- LaMnCuGe$_2$ in I$\bar{4}$m2: r2SCAN (remark: metallic, and in good metals electrons carry most of the heat) Pugh's ductility index (B/G) 1.58, longitudinal sound velocity v$_L$ 4.89 km s⁻¹, shear-wave speed c$_s$ 2.86 km s⁻¹, average elastic wave velocity v$_m$ 3.17 km s⁻¹, T$_D$ 355 K, minimal lattice thermal conductivity (k$_{min}$) 0.83 W/mK
- SnCl4·5H2O in C2/c: r2SCAN+rVV10 energy above the convex hull 0.0 meV atom⁻¹, E$_{coh}$ per atom 3.46 eV per atom, crystal density 2.38 g/cm3, formation enthalpy with spin-orbit coupling -1.145 eV per atom; vs observed: density = 2.2 g/cm³ (monoclinic)